Simulation summary

[SevenNet-0 (machine-learned potential)] AuMn4N2Ni [P-6m2], (11-20) slab, 7.0-Å-thick slab: specific surface energy = 1.00 J/m²
[EAM (force field)] TiCoAgAl [P4mm], (110) surface, 12.1 Å film: specific surface energy = 1.30 J/m²
[EAM (force field)] Al7Co2Fe2 [C2/m], (010) slab, 3.7-Å-thick slab: specific surface energy = 1.46 J/m²
[LDA] Be2MgSe3 [Cc], (010) slab, 17.3-Å-thick slab (remark: doubtful: it includes the strain energy of another functional's geometry): specific surface energy = 0.62 J/m²
[HISS] EuIrSn2 [Cmcm], (010) slab, 11.0-Å-thick slab (remark: doubtful: it includes the strain energy of another functional's geometry): specific surface energy = 0.72 J/m²
[r2SCAN] Al4Ge2LaNi [R-3m], (10-10) slab, 3.6-Å-thick slab: specific surface energy = 1.45 J/m²
[HSE06] CoGeV [Pnma], (100) slab, 6.0-Å-thick slab (remark: doubtful: it includes the strain energy of another functional's geometry): specific surface energy = 1.88 J/m²
[PET-OMAD-S (machine-learned potential)] Ga2Mg6N [Fm-3m], (111) slab, 5.0-Å-thick slab: specific surface energy = 0.68 J/m²
[PET-OMat-S (machine-learned potential)] Rb2ReBr6 [Fm-3m], (111) surface, 12.1 Å film (remark: not the ground state): specific surface energy = 0.04 J/m²
[PET-OMAD-S (machine-learned potential)] La5Sb6Y [C2/m], (010) slab, 13.6-Å-thick slab: specific surface energy = 0.76 J/m²
[SevenNet-0 (machine-learned potential)] HfO4Zn2 [Pbam], (010) slab, 14.4-Å-thick slab: specific surface energy = 0.39 J/m²
[PET-OMAD-S+D3(BJ) (machine-learned potential)] LaO2 [C2/m], (010) surface, 6.1 Å film: specific surface energy = 0.94 J/m²
[PBEsol] Sc4FeAl3 [P4/mmm], (110) surface, 11.3 Å film: specific surface energy = 1.68 J/m²
[r2SCAN] Ag5In2Sn2 [P-1], (010) slab, 5.1-Å-thick slab: specific surface energy = 0.55 J/m²
[HSE06] RuSeTe [P2_13], (001) slab, 6.2-Å-thick slab: specific surface energy = 0.96 J/m²
[r²SCAN-L] AgAl [C2/m], (100) slab, 12.2-Å-thick slab (remark: doubtful: it includes the strain energy of another functional's geometry): specific surface energy = 1.06 J/m²